crystal; system; functional; remark; Eth (thermochemical, 0 K) [eV]
gas-phase dissociative electron attachment e⁻ + BMe2(NCO) → BMe2 + NCO⁻; -; ωB97M-V//ωB97X-D3(BJ); not checked against measurements; 2.41
the gas-phase dissociative ionization e⁻ + SiHFBrI → SiFBrI⁺ + H + 2 e⁻; -; CCSD(T)//ωB97X-D3(BJ); not checked against measurements; 11.52
gas-phase dissociative ionization e⁻ + GeH3(NMe2) → GeH3⁺ + NMe2 + 2 e⁻; -; PBE0-D3(BJ)//ωB97X-D3(BJ); not checked against measurements; 10.88
gas-phase dissociative electron attachment e⁻ + triazole → C2H2N3 (SMILES C1=NC=N[N]1) + H⁻; parent molecule: 1,2,4-triazole; CCSD(T)//ωB97X-D3(BJ); not checked against measurements; 3.90